First-principles data

With hybrid DFT (HSE06), we obtain for MgMoZr₂ (space group P4/mmm) (uniaxial strain ∥ [001]: +2.25%) a D(E) averaged from about 0.2 eV below to about 0.2 eV above EF of 0.690 states/eV per atom and a ⟨vF⟩ of 3.979 10⁵ m/s.